Computed values

compound; space group; system; method; remark; result
C1 Ge1 Sn2; R3m, rhombohedral; -; PET-MAD-S 1.6 (machine-learned potential); -; wavenumber of the lowest-lying optical phonon at the Brillouin zone centre (negative if imaginary) 63.36 cm-1
Zr3W3C5; Cm; -; DFT (PBE); doubtful: it includes the strain energy of another functional's geometry; enthalpy of formation -0.50 eV atom⁻¹
ScBP2; P3m1; -; MACE-MPA-0 (machine-learned potential); doubtful: it relaxed to a cell whose proportions differ from the given one's by over 8%; cell volume per atom 16.1 Å³/atom
Hg3 Mg1 S6 Zn2; P3m1, trigonal; -; GLLB-SC; -; CBM effective mass 0.13 m₀
Ir1 Pt1 Si4; R3̄m, rhombohedral; at 2 GPa; r2SCAN+rVV10; -; D(E) averaged from about 0.2 eV below to about 0.2 eV above EF 0.192 states/eV per atom
InB2N3; Cmc21; -; DFT (PBEsol); -; "calculated density 5.968 g/cm³; average nearest-neighbour interatomic distance 1.667 Å; lattice parameter along the a axis 2.778 Å; cell parameter along the b axis 16.16 Å; c-axis length 4.424 Å; mean distance d_avg of the 4 nearest atoms from the In site 2.152 Å"
ordered Sn₀.₃₇₅Si₀.₆₂₅; R3m, rhombohedral; -; DFT-LDA; -; D(E) averaged from about 0.2 eV below to about 0.2 eV above EF 0.045 states/eV per atom
Mg3Sb2P4; P-43m; -; DFT (PBEsol); -; "lattice parameter along the a axis 6.107 Å; calculated density 3.210 g/cm³; average nearest-neighbour interatomic distance 2.636 Å; d_min(Sb–first shell) 2.630 Å; distance from Sb to its farthest first-shell neighbor 2.659 Å"